{"formula": "reaction CCHC* → CHC* + C* on Si-terminated HfSi(210) (axes b < c < a)", "xc": "r²SCAN+rVV10//rev-vdW-DF2", "remark": "the same calculation in rev-vdW-DF2 missed its lab check", "E_a from the adsorbed reactant [eV]": 2.08}
{"formula": "surface reaction CHC_ads → C2_ads + H_ads on single-crystal Rh(111)", "xc": "RPBE//rev-vdW-DF2", "E_a from the adsorbed reactant [eV]": 1.35}
{"formula": "reaction Ti(N(CH3)2)2N* → Ti(N(CH3)2)2* + N* on N/Ti-terminated TiN(100)", "xc": "rev-vdW-DF2", "remark": "this method missed its lab check; the program warned about an electronic state", "E_a from the adsorbed reactant [eV]": 3.08}
{"formula": "the reaction CH3CH2C(O)CHCHCHC* → CH3CH2C(O)CHCCHC* + H* on Ru(0001)", "xc": "optB88-vdW//rev-vdW-DF2", "remark": "the same calculation in rev-vdW-DF2 missed its lab check", "E_a from the adsorbed reactant [eV]": 0.37}
{"formula": "reaction Cu(dmap)2* → Cu(dmap)* + dmap* on Al-terminated θ-CuAl2(001) precovered with 15.9 Al per nm²", "case": "1.83 nm² cell, dmap: 1-dimethylamino-2-propoxide", "xc": "optB88-vdW//rev-vdW-DF2", "remark": "the same calculation in rev-vdW-DF2 missed its lab check on clean surfaces' barriers; an adsorbed state may be short-lived; the surface itself rearranges", "E_a from the adsorbed reactant [eV]": 0.12}
{"formula": "the reaction Ru(Me-amd)2(CO)* → Ru(Me-amd)2* + CO* on Ru/Si-terminated CsCl-type RuSi(110)", "case": "Me-amd: N,N'-dimethylacetamidinate", "xc": "RPBE//rev-vdW-DF2", "E_a from the adsorbed reactant [eV]": 1.29}
{"formula": "bond-breaking step that turns adsorbed AlFI into adsorbed AlI plus fluorine adatom on Al/Ni-terminated NiAl(110)", "xc": "RPBE//rev-vdW-DF2", "E_a from the adsorbed reactant [eV]": 0.68}
{"formula": "bond-breaking step that turns adsorbed CH3Br into adsorbed CH3 plus bromine adatom on Al/Sc-terminated Al3Sc(111)", "xc": "rev-vdW-DF2", "remark": "this method missed its lab check", "E_a from the adsorbed reactant [eV]": 0.44, "saddle-point energy with respect to the gaseous reactant [eV]": -0.22}
{"formula": "dissociation of adsorbed CH3CH into adsorbed CH3 and CH on the Si-terminated Mo3Si(110) surface", "xc": "optB88-vdW//rev-vdW-DF2", "remark": "the same calculation in rev-vdW-DF2 missed its lab check", "E_a from the adsorbed reactant [eV]": 1.35}
{"formula": "the reaction Hf(NH3)* → Hf* + NH3* on Hf/N-terminated HfN(100)", "xc": "optB88-vdW//rev-vdW-DF2", "remark": "the same calculation in rev-vdW-DF2 missed its lab check; the program warned about an electronic state", "E_a from the adsorbed reactant [eV]": 0.55}
{"formula": "bond-breaking step that turns adsorbed CH3CC into adsorbed CH2CC plus hydrogen adatom on Al/Rh-terminated RhAl(110)", "xc": "r²SCAN+rVV10//rev-vdW-DF2", "remark": "the same calculation in rev-vdW-DF2 missed its lab check", "E_a from the adsorbed reactant [eV]": 1.27}
{"formula": "surface reaction CH3NC(CH3)NCH2_ads → CH3NC(CH3)NCH_ads + H_ads on single-crystal Co(0001)", "xc": "optB88-vdW//rev-vdW-DF2", "remark": "the same calculation in rev-vdW-DF2 missed its lab check", "E_a from the adsorbed reactant [eV]": 0.42, "saddle-point energy with respect to the gaseous reactant [eV]": -2.08}
{"formula": "surface reaction SiFI* → SiF* + I* on the Si-terminated PtSi(011) surface (axes b < a < c)", "xc": "RPBE//rev-vdW-DF2", "E_a from the adsorbed reactant [eV]": 0.08}
{"formula": "surface reaction SiHI_ads → SiI_ads + H_ads on single-crystal Cu(111)", "xc": "rev-vdW-DF2", "remark": "this method missed its lab check", "E_a from the adsorbed reactant [eV]": 0.41}
{"formula": "dissociation of adsorbed SiH2N(CH3)2 into adsorbed N(CH3)2 and SiH2 on the Si-terminated CoSi2(111) surface", "xc": "rev-vdW-DF2", "remark": "this method missed its lab check", "E_a from the adsorbed reactant [eV]": 0.75}
{"formula": "CH3C(CH)CH3* → CH3C(C)CH3* + H* on the Si-terminated TaSi2(10-12) surface", "xc": "r²SCAN+rVV10//rev-vdW-DF2", "remark": "the same calculation in rev-vdW-DF2 missed its lab check", "E_a from the adsorbed reactant [eV]": 1.05}
{"formula": "surface reaction WO2I2_ads → WO2I_ads + I_ads on single-crystal W(110)", "xc": "optB88-vdW//rev-vdW-DF2", "remark": "the same calculation in rev-vdW-DF2 missed its lab check", "E_a from the adsorbed reactant [eV]": 0.19, "saddle-point energy with respect to the gaseous reactant [eV]": -5.09}
{"formula": "AlBrI3* → AlBrI2* + I* on the Al-terminated Al3Ta(110) surface", "xc": "r²SCAN+rVV10//rev-vdW-DF2", "remark": "the same calculation in rev-vdW-DF2 missed its lab check; a bond is so stretched that an adsorbate may be little more than its pieces; an earlier saddle may be higher", "E_a from the adsorbed reactant [eV]": 0.07}
{"formula": "AlF2* → AlF* + F* on the Al-terminated RuAl(100) surface", "xc": "rev-vdW-DF2", "remark": "this method missed its lab check", "E_a from the adsorbed reactant [eV]": 0.59}
{"formula": "CHOH(ads) → CH(ads) + OH(ads) on Ir(211)", "xc": "RPBE//rev-vdW-DF2", "E_a from the adsorbed reactant [eV]": 1.06}
{"formula": "MoBr(a) → Mo(a) + Br(a) dissociation step on the Si-terminated (112) facet of tetragonal MoSi2", "xc": "r²SCAN+rVV10//rev-vdW-DF2", "remark": "the same calculation in rev-vdW-DF2 missed its lab check", "E_a from the adsorbed reactant [eV]": 1.00}
{"formula": "elementary step HCl* → Cl* + H* on C49-TiSi2(021) with Si termination (cell axes a < c < b)", "xc": "r²SCAN+rVV10//rev-vdW-DF2", "remark": "the same calculation in rev-vdW-DF2 missed its lab check", "E_a from the adsorbed reactant [eV]": 0.05, "saddle-point energy with respect to the gaseous reactant [eV]": -0.19}
{"formula": "formation of CH3* and O* from CH3O* on the Mo/N-terminated β-Mo2N(001) slab", "xc": "r²SCAN+rVV10//rev-vdW-DF2", "remark": "the same calculation in rev-vdW-DF2 missed its lab check", "E_a from the adsorbed reactant [eV]": 1.52}
{"formula": "CH2CH* → C2H2* + H* on the Al-terminated Al3Ti(110) surface", "xc": "RPBE//rev-vdW-DF2", "E_a from the adsorbed reactant [eV]": 0.76}